Simulation summary

When YInN2 (P4/mmm, tetragonal) is calculated with LDA, the DOS near EF (about ±0.4 eV) is 0.065 states/eV per atom.
We ran LDA on YVSi2 (Pmc21) (remark: doubtful: it includes the strain energy of another functional's geometry) and found that its formation energy is -0.46 eV/atom.